DFT results

| compound | space group | theory | result |
|---|---|---|---|
| ordered SnSe0.5S0.5 | Pmc21 | HSE06+D3 | volume 24 Å³/atom |
| K3NaAu2As2 | P21/m | r²SCAN+rVV10 | static dielectric constant 14 |